Computed values

Task: estimate the r²SCAN result for interstitial As in InIr2O6 [P21/m].
Answer: V(host + one As atom) − V(host) 25.5 Å³ and difference in total cell magnetic moment (with minus without one interstitial As atom) 1.6 Bohr magnetons

Q: What does r²SCAN give for tetragonal Ba₃Nb₂S₇ [I4/mmm]?
A: The magnetization M is 0.0 μB/atom.

Q: What does r²SCAN give for monoclinic AuV₄₇N₂₄ [Cm]?
A: The shear modulus G is 142 GPa and the tensile modulus is 364 GPa.

Task: estimate the r2SCAN+rVV10, against HSE06's band edges result for the Gaᵢ defect in cubic La₃Cu₃Bi₄ [I-43d].
Answer: ionization energy of the deepest defect level, measured from the nearer band edge 0.24 eV